Computed values

Within DFT-HSE06, H at an interstitial site next to a P vacancy in zincblende GaP (space group F-43m, No. 216) (most favourable atomic arrangement for each defect charge) (remark: not checked against measurements) is found to have a lowest principal value of the force dipole tensor at defect charge q = +2, Fermi level at the top of the valence band (positive when it dilates the crystal) of 4.7 eV, an intermediate principal value of the force dipole tensor (elastic dipole, positive for dilation of the crystal) in the +2 charge state, E_F at the valence band top of 6.5 eV and a highest elastic dipole principal value for the defect with charge +2, Fermi level at the top of the valence band (expansion positive) of 6.5 eV. gaseous Si(NMe2)(OMe)2 (name: (dimethylamido)dimethoxosilicon) was studied in ωB97M-V without VV10//ωB97X-D3(BJ) (remark: not checked against measurements), where its isotropic static electronic polarizability equals 14.8 Å³. Within DFT-PBEsol, Bi4 cluster adsorbed on clean alpha-Al2O3(0001) (most stable configuration found, no reaction with the surface) (remark: the same calculation in r2SCAN+rVV10 missed its lab check) is found to have a binding energy per atom relative to isolated adatoms (positive = bound) of 1.63 eV, an adatom detachment energy (one atom, final state an isolated adatom) of 2.34 eV, a cluster binding energy per atom with respect to atoms in vacuum (> 0 if bound) of 2.63 eV and an E_frag (2 + 2 atoms, fragments adsorbed) of 2.11 eV. Within DFT-r2SCAN, the V_Al–H complex in Sc-Al compound ScAl (space group Pm-3m, No. 221) (remark: not checked against measurements) is found to have a log₁₀ c_v for 50% H trapping at 100 °C (c_v in vacancies per host atom) of -9.4, a log₁₀ c_v for 50% H trapping at 400 °C (c_v in vacancies per host atom) of -5.4 and a log₁₀ c_v for 50% H trapping at 800 °C (c_v in vacancies per host atom) of -3.6. Within RPBE-D3//r2SCAN+rVV10, SiCl4 adsorbed on a clean amorphous HfO2 surface (coverage 0.84 per nm², reacted: split into SiCl2 (on O) and 2 × Cl (on Hf), 2 Si-Cl bonds opened) (remark: not checked against measurements; one small patch, and a learned potential made the glass; other products may be lower) is found to have an E_ads for reactive adsorption from the gas phase (negative if exothermic) of -2.38 eV. Mo–Cl bond cleavage in adsorbed MoCl, leaving Mo* and Cl*, on Mo5Si3(110) with Si termination was studied in rev-vdW-DF2 (remark: this method puts whole depositions too far uphill), where its reaction energy with each species adsorbed separately equals 0.59 eV. Within HISS, O at an interstitial site next to H at an interstitial site in beta-Si3N4 (space group P63/m, No. 176) (N↑ − N↓ equivalent to 1 μB at q = 0 and 0 μB at q = -1, higher-lying local minimum at q = 0) (remark: one charge is never the lowest (negative U); such values missed their lab check) is found to have a PL FWHM (0 K, electron capture, initial charge 0) of 0.59 eV. dissociative electron attachment to gas-phase MnBr(CO)2 yielding Mn(CO)2⁻ + Br was studied in r2SCAN-D4//ωB97X-D3(BJ) (remark: not checked against measurements; a ground state's spin is unsure), where its 0 K thermochemical limit for the reaction equals 2.58 eV. An O atom (of a hydroxyl; neighbours Ga at 1.84 Å (which has 4 O), In at 2.17 Å (6 O); H at 0.997 Å; 1.0 Å from the defect) at interstitial H (charge +1; as a hydroxyl; nearest metals Zn at 2.4 Å, Ga at 2.4 Å, In at 2.7 Å, Zn at 3.1 Å and In at 3.1 Å) in a-InGaZnO (In:Ga:Zn = 1:3:2) was studied in HSE06 on r2SCAN geometries (remark: such values missed their lab check; a learned potential made the glass; the sign means little, as η is near 1), where its oxygen-17 quadrupolar coupling C_Q equals -4.65 MHz and its quadrupolar asymmetry parameter η_Q equals 0.90. Within DFT (LDA), TiO2 (rutile) ((110) film strained 25% of the way to the lattice of RhO2, space group Cmmm, the ideal rutile cell's axes a ≤ b, single domain at 0 K and fixed strain) (remark: the same calculation in r2SCAN+rVV10 missed its lab check; undoped rutile TiO2 comes out much too soft) is found to have an out-of-plane ε_r between E = −1 and +1 MV/cm of 196, an out-of-plane polarization change ΔP_⊥ under an applied field of 1 MV/cm of 17.25 μC/cm2 and an energy-storage density W at 1 MV/cm normal to the film of 7.36 J/cm³. The mean line of the regular Mo atoms inside the electrode in a stack of monoclinic HfO2(010) between Mo(110) electrodes was studied in PBEsol ΔSCF on r2SCAN geometries (remark: one small model of the interface), where its Mo 3d5/2 core-electron binding energy (CEBE) from the Fermi level, with one-line calibration to experiment equals 228.18 eV. Within r2SCAN+rVV10, the initially bare monoclinic ZrO2 (-111) surface at a HF coverage of 1.5 nm⁻² (lateral cell area of 1.33 nm²) (remark: from a provisional projection) is found to have a mean ICOHP of the intact O–Zr back bonds before modification, for surface O bonded to 1 H of the added atoms of -6.47 eV and a bond-averaged ICOHP for intact back bonds from surface O with 1 added H to neighboring Zr, after modification of -3.79 eV. Within r2SCAN+rVV10//rev-vdW-DF2, the reaction Ti(N(CH3)2)4* → Ti(CH3NCH2)(N(CH3)2)3* + H* on Si-terminated C54-TiSi2(111) precovered with 8.8 Si per nm² (1.82 nm² cell) (remark: the same calculation in rev-vdW-DF2 missed its lab check on clean surfaces' barriers; the barrier may be far too high, as the path may not begin at the reactant's lowest pose; the search may have missed a lower arrangement of the layer) is found to have a reaction barrier measured from the adsorbed reactant of 1.37 eV and a transition-state energy relative to the gas-phase reactant of -0.52 eV. Within HSE06 on r2SCAN+rVV10 geometries, α-PbO2-phase TiO2 with 1 Sc on the Ti sublattice and 1 F on the O sublattice per 8-f.u. supercell (most favorable arrangement found, P1 symmetry, no external stress) (remark: not checked against measurements; the α-PbO2-type cell's phonons weren't tested) is found to have a calculated bandgap energy of 4.39 eV. CH3CH2CH3 adsorbed on Si-terminated tetragonal WSi2(112) was studied in detailed balance with unit sticking on rev-vdW-DF2 (remark: this method missed its lab check on binding energies), where its log10 k_des (s⁻¹) at 200 °C equals 12.0, its log10 k_des (s⁻¹) at 300 °C equals 12.4 and its log10 k_des (s⁻¹) at 400 °C equals 12.7. Within ωB97M-V/SMD//B3LYP-D4, Si–O bond cleavage in SiF3-OGe(OH)3 (a cluster model of SiGe oxide) by aqueous OH⁻ (3 extra explicit H2O, [etchant] = 1 M, associative pathway) (remark: this method missed its lab check; the vibrations don't confirm a saddle) is found to have a G_rel of the 4th TS (Si–O bond-breaking step, 25 °C, separated reactants as reference) of -28.7 kJ mol⁻¹. Within HSE06 ΔSCF on r2SCAN geometries, N at an interstitial site next to a substitutional Bi atom in diamond cubic Si (space group Fd-3m, No. 227) (charge 0, atom: Si with 1 N at 1.77 Å, 3 Si at 2.28 to 2.34 Å and 1 Bi at 2.83 Å, 1.8 Å from the defect) (remark: such values missed their lab check; one k-point can split like atoms by about 0.3 eV; the frozen core may make Si's shifts 10 to 20% too large) is found to have a Si 2p core-level shift (CLS) referenced to the ideal bulk crystal of 0.39 eV. Within r2SCAN+rVV10//rev-vdW-DF2, MoO2Cl2 adsorbed on Mo(110) precovered with 3.6 CH3 per nm² (1.12 nm² cell) (remark: the same calculation in rev-vdW-DF2 missed its lab check on clean surfaces) is found to have a surface binding energy of the adsorbate, E_b (negative if bound) of -4.99 eV. The reaction Si-O + H2O → Si-OH + H-O of one molecule with one Si-O bond in vitreous Hf2Si2O5N2 (one bond selected for low TS and product energies, r = 1.62 Å, CN(attacked Si) = 3 O + 1 N, CN(leaving O) = 2 Si, angle at the leaving atom 132°) was studied in r2SCAN+rVV10 (remark: this method missed its lab check on reaction energies; a learned potential made the glass; other bonds change too; the search is unsure in glasses with a metal; includes a lasting rearrangement of the glass), where its ΔG of reaction at 25 °C, 1 bar per gas equals -0.56 eV, its ΔG of reaction at 400 °C, 1 bar per gas equals 0.10 eV and its ΔG of reaction at 900 °C, 1 bar per gas equals 0.93 eV. La3Ru8B6 (space group Fmmm) (r2SCAN structure, axes a < b < c) was studied in r2SCAN + Boltzmann transport with a constant relaxation time (remark: this method missed its lab check on Hall coefficients for a constant mean free path; a component's sign depends on the scattering that is assumed), where its ordinary R_H (B ∥ a, B → 0, 295 K) equals 1.57 ×10⁻¹⁰ m³/C, its low-field Hall coefficient R_0 for H ∥ b at T = 295 K equals 2.23 ×10⁻¹⁰ m³/C, its normal Hall coefficient at 295 K in a weak magnetic field parallel to c (negative for n-type conduction) equals -2.08 ×10⁻¹⁰ m³/C and its directional mean of the ordinary Hall coefficient for ω_cτ ≪ 1 at 295 K (R_H < 0 for electrons) equals 0.573 ×10⁻¹⁰ m³/C. the gas-phase reaction BMe2(OCH2CF3) → BMe2 + OCH2CF3 was studied in a collision-limit estimate on ωB97M(2)//PBE0-D3(BJ) (remark: not checked against measurements), where its upper limit of log10 k∞ (k∞ in s⁻¹) at 200 °C equals -43.9, its upper limit of log10 k∞ (k∞ in s⁻¹) at 300 °C equals -32.7 and its upper limit of log10 k∞ (k∞ in s⁻¹) at 400 °C equals -24.7. Within LAK on r2SCAN geometries, an O atom (bonded to 3 In and 1 Zn; 2.47 Å from the defect) at an O vacancy (charge +2; the missing O was bonded to 4 In; nearest metals In at 2.3 Å, In at 2.3 Å, In at 2.5 Å, In at 2.6 Å and Ga at 3.7 Å) in a-InGaZnO (In:Ga:Zn = 4:1:1) (remark: such values missed their lab check; a learned potential made the glass) is found to have an oxygen-17 quadrupolar coupling C_Q of -2.18 MHz. Within r2SCAN-D4//ωB97X-D3(BJ), the gas-phase reaction Si(CH3)3(NHSi(CH3)3) + Si(O)(OSiH3)3 → Si(CH2)(CH3)2(NHSi(CH3)3) + Si(OH)(OSiH3)3 (second reactant: a molecular model of a non-bridging oxygen, which is an Si-O radical; surface modeled: silica) (remark: not checked against measurements) is found to have a Δ_rH(298 K) of -86.4 kJ mol⁻¹. P at the coincidence interface of Ru(0001) with β-Si3N4(0001) (solute coverage 1 atom per 1.58 nm², 25:3 coincidence cell, 30° rotation, Si3N4 strained 2.6% and 2.6%) was studied in RPBE (remark: the same calculation in r2SCAN missed its lab check; an idealized interface, with no sites tried inside the Si3N4), where its solute-induced change in the work of separation per solute atom in the Rice-Wang model, solute on the Ru side after fracture (negative = embrittling) equals -0.60 eV. P21/c Hf0.5Zr0.5O2 co-doped with 12.5% Y and 6.25% Ge on the cation sublattice, charge-compensated by vacancies on 3.12% of O sites (relaxed lattice parameters and positions (zero stress), one Hf13Zr13Y4Ge2O62 SQS, no configurational averaging) was studied in HSE06 on r2SCAN+rVV10 geometries (remark: not checked against measurements), where its energy relative to the polar orthorhombic Pca2_1 phase equals -32.5 meV per formula unit. The reaction Si (adatom) + Al (top layer) → Si (top layer) + Al (adatom) (an adatom's exchange into the top layer) on clean AlN(11-20) (1.07 nm² cell) was studied in RPBE//r2SCAN+rVV10 (remark: not checked against measurements; its electronic state is in doubt), where its reaction barrier equals 1.58 eV and its reverse barrier height E_b,rev equals 1.94 eV. gaseous SnCl4 (name: tin tetrachloride) was studied in binary-encounter-Bethe (BEB) theory on Hartree-Fock orbitals with an ωB97M-V threshold (remark: not checked against measurements), where its electron collisional ionisation rate coefficient in a Maxwellian plasma with kT_e = 2 eV equals 1.8e-16 m³/s, its electron collisional ionisation rate coefficient in a Maxwellian plasma with kT_e = 3 eV equals 2.1e-15 m³/s, its electron collisional ionisation rate coefficient in a Maxwellian plasma with kT_e = 5 eV equals 1.7e-14 m³/s and its electron collisional ionisation rate coefficient in a Maxwellian plasma with kT_e = 10 eV equals 1e-13 m³/s. Within harmonic transition-state theory on optB88-vdW//rev-vdW-DF2, the surface reaction Al(CH2CHCH2)Cl_ads → AlCl_ads + CH2CHCH2_ads at the Al/Ir-terminated (110) surface of IrAl (remark: the same calculation in rev-vdW-DF2 missed its lab check on barriers) is found to have a log10(k_1/s⁻¹), forward step, T = 200 °C of 8.9, a log10(k_1/s⁻¹), forward step, T = 300 °C of 9.5, a log10(k_1/s⁻¹), forward step, T = 400 °C of 10.0 and a log10 of the reverse rate constant in s⁻¹ at 300 °C, per site at unit coverages of 6.1. the reaction of adsorbed NH3 with adsorbed O to form adsorbed NH2 and OH on the N-terminated (10-11) surface of ε-TaN was studied in r2SCAN+rVV10//rev-vdW-DF2 (remark: not checked against measurements), where its reaction energy with each species adsorbed separately equals -0.16 eV. An O atom (neighbours Ga at 1.84 Å (which has 4 O), Zn at 1.92 Å (3 O), Zn at 1.94 Å (5 O); 2.42 Å from the defect) at interstitial H (charge 0; as H on metal; nearest metals Zn at 1.7 Å, Zn at 2.0 Å, Ga at 2.7 Å, Zn at 2.9 Å and In at 3.2 Å) in amorphous-phase InGaZnO4 was studied in DFT-r2SCAN (remark: a learned potential made the glass; this form is never the stable one in HSE06), where its ¹⁷O Fermi contact term equals -32.1 MHz, its oxygen-17 principal hyperfine parameter A of smallest magnitude equals -6.6 MHz, its ¹⁷O hyperfine tensor eigenvalue of second-largest magnitude equals -6.8 MHz and its ¹⁷O HFC tensor principal value of greatest magnitude equals -82.8 MHz. Within rev-vdW-DF2 with HSE06 band edges, a substitutional Re atom in diamond (C) (chemical potentials referenced to the elemental phases) (remark: not converged with the cell's size; not checked against measurements) is found to have a midgap formation energy of 12.89 eV and a stable charge state q at midgap E_F of 0.00 e. Within HSE06 ΔSCF on r2SCAN+rVV10 geometries, a Cl atom (bonded to Al; accepting an H bond from O; one of 3 alike) of intact adsorbed AlCl3 on hydroxylated MgO(111) surface with 13.1 bridging OH groups per nm² (θ = 1.09 nm⁻²) (remark: not checked against measurements) is found to have a ΔBE(Cl 2p3/2) vs. Cl bonded to Al in AlCl3(g) of -6.01 eV.